Computed values

A Cu substitutional on Co in Co2 H3 Mo2 Na1 O10 (C2/m) (site fraction 1/4) was studied in r2SCAN+rVV10, where its substitution energy equals 0.99 eV.
Within MS-B86bl, the (100) facet of C2 U1 W1 (Pnma) (11.2 Å thick film) (remark: doubtful: it includes the strain energy of another functional's geometry) is found to have a surface energy of 3.49 J/m2.
Within DFT-r2SCAN, C substituting for N in Zr3AlN2 (P63/mmc) (1 in 12) is found to have a density of states within about 0.4 eV of the Fermi level of 0.422 states/eV per atom.
Ga5 N2 P3 (Cm) was studied in HSEsol, where its calculated gap between filled and empty levels equals 0.138 eV.
Al5 Nb1 Ru6 (Immm) was studied in DFT-PBEsol, where its volume equals 13.6 Å³/atom.
Within DFT-r2SCAN, the (001) surface of CrIr4 (I4/m) (7.5 Å film) is found to have a work function of 5.23 eV.
Within PET-OMat-S (machine-learned potential), Ca6NiAs2 (P-62m) is found to have a shear modulus (Hill average) of 19.69 GPa, a Young's modulus (Hill average) of 50.30 GPa, an elastic constant C11 of 64.41 GPa, an elastic constant C12 of 29.86 GPa, an elastic constant C13 of 22.45 GPa and an elastic constant C33 of 60.98 GPa.
Within DFT-HSE06, the (010) facet of Ga3 Ge1 La3 (Imm2) (11.1 Å thick film) is found to have a work function of 3.41 eV.
Within r2SCAN+D3(BJ)-ATM, neutral He at an interstitial site in Cu1 Lu1 O2 (P63/mmc) (periodic cell with 32 atoms) is found to have a calculated widest gap near the Fermi level of 2.361 eV and a calculated gap between filled and empty levels of 2.361 eV.
Within r2SCAN+D3(BJ), a two-dimensional structure of Cl3 Li1 Zn1 (C2/m) (1L nanosheet) is found to have a cleavage energy of 0.21 J/m2.
Within DFT-PBEsol, EuSnF7 (P21) is found to have a net moment of 0.67 μB/atom.
Within DFT-HSE06, a Mo substitutional on Nb in F6 Ga1 Nb1 (P312) (site fraction 1/6) (remark: doubtful: it includes the strain energy of another functional's geometry) is found to have a substitution energy of 4.51 eV.
Within HLE17, a Pt substitutional on Sn in F6 Ni1 Sn1 (R-3) (site fraction 1/4) is found to have a net spin moment of the cell of 8 μB and a largest spin moment on one atom of 1.748 μB.
Within HSE12s, the (100) surface of Y5SnS4 (I4/m) (13.3 Å film) is found to have a work function of 2.71 eV.
Zr2Ta3Ge4 (P21/c) was studied in PET-OMAD-S (machine-learned potential), where its shear modulus (Hill average) equals 86.25 GPa, its Young's modulus (Hill average) equals 219.1 GPa, its Poisson's ratio (Hill average) equals 0.270, its longitudinal speed of sound in a polycrystal equals 4.992 km/s, its transverse speed of sound in a polycrystal equals 2.802 km/s and its elastic Debye temperature equals 360.6 K.
The (010) facet of Cl3 Li2 Tl1 (Immm) (12.8 Å thick film) was studied in HISS, where its calculated band gap equals 4.82 eV.
Within AM05, a Pb substitutional on Al in Al2 Fe1 Ru1 (Fm-3m) (site fraction 1/16) is found to have a density of states within about 0.4 eV of the Fermi level of 1.002 states/eV per atom, a spin polarisation near the Fermi level of -62.64 % and a largest spin moment on one atom of 1.184 μB.
Within TASK, Ge4 Pb1 Si10 Sn1 (Amm2) is found to have a hole mass (harmonic mean over directions) of 0.158 m_e and a median energy of the optical transitions of 4.280 eV.
Within DFT-HSE06, the (100) facet of Al1 In2 N4 Sc1 (I-4) (4.8 Å thick film) is found to have an ionization energy of 4.71 eV.
A neutral vacancy on the Si sublattice (site 2 of 5) in C7 Si5 (Pmm2) (periodic cell with 48 atoms) was studied in DFT-r2SCAN, where its largest shift of a host atom equals 0.324 Å.
A Mn substitutional on Mo (site 1 of 2) in delta3-MoN (site fraction 1/16) was studied in DFT-r2SCAN, where its lattice constant a equals 5.720 Å, its lattice constant c equals 5.607 Å, its mean distance from the doped site to its 6 nearest neighbours equals 2.124 Å and its change in volume per atom equals -1.139 %.
Within optB86b-vdW, a neutral vacancy on the Ge sublattice (next to 3 Ge and 1 Si) in ordered Ge0.75Si0.25 (Pmmn) (32-atom cell, Si-rich growth conditions) (remark: doubtful: it includes the strain energy of another functional's geometry) is found to have a defect formation energy of 2.70 eV.
Ti4MoCo3 (P4/mmm) was studied in DFT-r2SCAN, where its lattice constant a equals 3.035 Å, its lattice constant c equals 11.81 Å, its density equals 7.085 g/cm³, its mean distance to the nearest neighbour equals 2.585 Å and its shortest distance between two atoms equals 2.535 Å.
A neutral vacancy on the Ba sublattice in Ba1 Pt2 Sb2 (C2/m) (40-atom cell, chemical potentials of the pure elements) was studied in rev-vdW-DF2 (remark: doubtful: it includes the strain energy of another functional's geometry), where its defect formation energy equals 3.73 eV.